Calculated properties

free-standing (001) slab of polar orthorhombic (Pca21) HfO$_{2}$ with 8 cation layers, [001] polar axis, 1×2 in-plane supercell, 1 extra O²⁻ on the positive surface and 1 missing from the negative surface per 52 Å²; one-shot HSE06 on r2SCAN+rVV10 orbitals and geometries (remark: not checked against measurements); surface formation energy (mean of both faces): 1.94 J m⁻²; relative energy ΔE referenced to monoclinic P21/c bulk: 467.4 meV per cation; total energy of the corresponding bulk phase relative to the bulk m-phase (P21/c): 71.9 meV per cation
a free-standing (0001) film of 6 cation layers cut from wurtzite (P63mc) AlN, 2×2 cell, with 3 × (OH⁻ added on the positive face and H⁺ added on the negative face) per 33 Å² cell; r2SCAN on r2SCAN+rVV10 geometries (remark: not checked against measurements); surface formation energy (mean of both faces, relative to the crystal and free H2O at 0 K): -0.15 J m⁻²; energy relative to bulk wurtzite (P63mc) and isolated H$_{2}$O at 0 K: -26.1 meV per cation; H$_{2}$O uptake energy of the bare film, normalised to the number of charge pairs placed on its faces (negative if favourable): -5.521 eV
antipolar Pbca ZrO$_{2}$ (100) slab in vacuum (6 cation layers), 1 adsorbed NH$_{3}$ per face per 27 Å² surface unit cell, indices based on a 10.1 × 5.3 × 5.1 Å unit cell; r2SCAN on r2SCAN+rVV10 geometries (remark: not checked against measurements); surface formation energy (mean of both faces, relative to the crystal and free NH3 at 0 K): 1.03 J m⁻²; relative energy (references: bulk monoclinic P21/c and free NH$_{3}$, 0 K): 326.0 meV per cation; total energy of the corresponding bulk phase relative to the bulk m-phase (P21/c): 39.8 meV per cation; reaction energy per NH$_{3}$ taken up by the bare film (negative if exothermic): -1.420 eV
a free-standing (001) film of 6 cation layers cut from brookite (Pbca) TiO2, indexed on a 9.2 × 5.4 × 5.1 Å cell, with 2 HCl taken up on each face per 50 Å² cell; r2SCAN+rVV10 (remark: not checked against measurements); surface formation energy (mean of both faces, relative to the crystal and free HCl at 0 K): 0.47 J m⁻²; reaction energy per HCl taken up by the bare film (negative if exothermic): -1.462 eV